Simulation summary

crystal, system, functional, remark, "binding energy of occupied level 13 (counted from the highest, with levels of like energy grouped) [eV]"
gaseous ScCp2, name: bis(cyclopentadienyl)scandium, G0W0@ωB97X-D3(BJ)//ωB97X-D3(BJ), not checked against measurements, 36.5
gaseous Ir(CO)(NO), name: carbonyl(nitrosyl)iridium, G0W0@ωB97X-D3(BJ)//ωB97X-D3(BJ), not checked against measurements, 36.8